Calculated properties

[DFT-PBE] Co5Fe3Pt2 [P4/mmm, #123], Ga(Fe) defect (site 1 of 2), 8.33% Ga: a-axis length = 2.797 Å, cell parameter along the c axis = 15.75 Å, mean distance between the dopant and its 8 nearest neighbours = 2.473 Å, relative change in volume per atom = 0.098 %
[DFT-PBE] MnNiSeTe [P3m1] (remark: doubtful): a-axis length = 3.895 Å, cell parameter along the c axis = 5.738 Å, mass density = 7.053 g/cm³, mean nearest-neighbor separation = 2.625 Å, shortest interatomic contact = 2.606 Å
[DFT-PBEsol] Co4Fe5Pt [P4/mmm, #123], Ni(Co) defect (13-fold site), 12.5% Ni: a-axis length = 2.736 Å, cell parameter along the c axis = 15.31 Å, mean distance between the dopant and its 13 nearest neighbours = 2.570 Å, relative change in volume per atom = 0.138 %
[DFT (LDA)] ScInAl2As4 [P3m1], Hg substituting for Al (site 2 of 4), 25% Hg: a-axis length = 4.109 Å, cell parameter along the c axis = 27.72 Å, mean distance between the dopant and its 4 nearest neighbours = 2.594 Å, relative change in volume per atom = 2.003 %
[DFT-r2SCAN] Al2GaSiSr [P-3m1, #164], In(Ga) defect, 1 in 8: a-axis length = 4.178 Å, cell parameter along the c axis = 15.54 Å, mean distance between the dopant and its 4 nearest neighbours = 2.777 Å, relative change in volume per atom = 1.124 %
[DFT-PBE] PdNiSi2 [Pmn21]: a-axis length = 3.414 Å, b-axis lattice constant = 5.429 Å, cell parameter along the c axis = 5.919 Å, mass density = 6.699 g/cm³, mean nearest-neighbor separation = 2.357 Å, shortest interatomic contact = 2.355 Å
[DFT-PBEsol] GeHf5N8 [Pm, #6]: a-axis length = 7.975 Å, b-axis lattice constant = 3.470 Å, cell parameter along the c axis = 8.479 Å
[DFT-PBE] trigonal tellurium: a-axis length = 4.512 Å, cell parameter along the c axis = 5.959 Å, mass density = 6.051 g/cm³, mean nearest-neighbor separation = 2.892 Å, mean interatomic distance between tellurium and its 2 nearest neighbouring atoms = 2.892 Å [experiment: a = 4.457, c = 5.927 Å (A8 (Se type), hexagonal, 298 K), density = 6.24 g/cm³ (hexagonal (trigonal symmetry), 298 K)]
[DFT-PBEsol] LaMn2Si2 [I4/mmm], Sb substituting for Si, under -1.5% of biaxial strain in the (001) plane, 25% Sb: a-axis length = 3.907 Å, cell parameter along the c axis = 11.15 Å, mean distance between the dopant and its 4 nearest neighbours = 2.515 Å, relative change in volume per atom = 4.679 %
[DFT-PBEsol] monostrontium ruthenate [Cmcm, #63], N(O) defect (5-fold site), 5.56% N: a-axis length = 3.186 Å, b-axis lattice constant = 10.07 Å, cell parameter along the c axis = 7.411 Å, mean distance between the dopant and its 2 nearest neighbours = 1.838 Å, relative change in volume per atom = 0.528 %
[DFT-PBEsol] SnSi2Ge3 [P2], Bi substituting for Si (site 1 of 3), 1 in 8: a-axis length = 5.835 Å, b-axis lattice constant = 5.829 Å, cell parameter along the c axis = 9.127 Å, mean distance between the dopant and its 4 nearest neighbours = 2.731 Å, relative change in volume per atom = 4.230 %
[DFT-PBE] InN4Sc3 [Fmmm, #69], S(N) defect (site 2 of 3), 1 in 16: a-axis length = 6.501 Å, b-axis lattice constant = 9.234 Å, cell parameter along the c axis = 13.06 Å, mean distance between the dopant and its 6 nearest neighbours = 2.472 Å, relative change in volume per atom = 3.241 %